Calculated properties

Calculations on an In atom (bonded to 5 O; to 6 O without the defect; 2.79 Å from the defect) at an O vacancy (charge 0; the missing O was bonded to 3 In; nearest metals In at 1.5 Å, In at 2.3 Å, In at 2.8 Å, In at 3.8 Å and In at 3.9 Å) in amorphous multicomponent oxide with In, Ga and Zn cations in a mole ratio of 4:1:1 with r²SCAN (remark: not checked against measurements; a learned potential made the glass; includes a lasting rearrangement of the glass; with the core hole its sign may differ) yield an initial-state In 1s core-level binding energy shift relative to the In average in the defect-free film of 0.18 eV and an In 1s binding energy shift in the initial-state approximation, relative to the same atom without the defect of 0.36 eV.